With AMSET without the carriers' screening of phonons (r2SCAN's bands fitted to HSE06's, with spin-orbit coupling), we obtain for InSb3Te6 (space group No. 11) a Seebeck coefficient with 10¹⁹ electrons per cm³ at 300 K by AMSET of -135 μV/K, a rate at which polar phonons scatter electrons in the pure crystal at 300 K of 23.3 per ps and a share of polar phonons in the pure crystal's scattering of electrons at 300 K of 84 %.
With AMSET (r2SCAN's bands fitted to HSE06's, without spin-orbit coupling), we obtain for NaSrP (space group No. 189) (temperature: 300, bands: hse06, carriers: electrons, doping: 19) a Seebeck coefficient with 10¹⁹ electrons per cm³ at 300 K by AMSET of -115 μV/K, a peak power factor with electrons at 300 K by AMSET of 3.4 μW/(cm K²), a peak power factor with electrons at 300 K by AMSET along the best axis of 6.6 μW/(cm K²), a ratio of the best axis's peak power factor with electrons at 300 K by AMSET to the worst axis's at that doping of 3.9 and a peak figure of merit with electrons at 300 K for an assumed lattice of 0.09.
With AMSET without the carriers' screening of phonons (r2SCAN's bands fitted to HSE06's, with spin-orbit coupling), we obtain for CuHg2AlTe4 (space group No. 82) (temperature: 300, bands: hse06, carriers: electrons, doping: 19) a Seebeck coefficient with 10¹⁹ electrons per cm³ at 300 K by AMSET of -61 μV/K, a peak power factor with electrons at 300 K by AMSET of 3.6 μW/(cm K²), a peak power factor with electrons at 300 K by AMSET along the best axis of 3.7 μW/(cm K²), a ratio of the best axis's peak power factor with electrons at 300 K by AMSET to the worst axis's at that doping of 1.1 and a peak figure of merit with electrons at 300 K for an assumed lattice of 0.10.
With AMSET without the carriers' screening of phonons (r2SCAN's bands fitted to HSE06's, with spin-orbit coupling), we obtain for AgScSe2 (space group No. 156) (temperature: 300, bands: hse06, carriers: electrons, doping: 19) a Seebeck coefficient with 10¹⁹ electrons per cm³ at 300 K by AMSET of -387 μV/K, a peak power factor with electrons at 300 K by AMSET of 9.6 μW/(cm K²), a peak power factor with electrons at 300 K by AMSET along the best axis of 11.6 μW/(cm K²), a ratio of the best axis's peak power factor with electrons at 300 K by AMSET to the worst axis's at that doping of 2.2 and a peak figure of merit with electrons at 300 K for an assumed lattice of 0.23.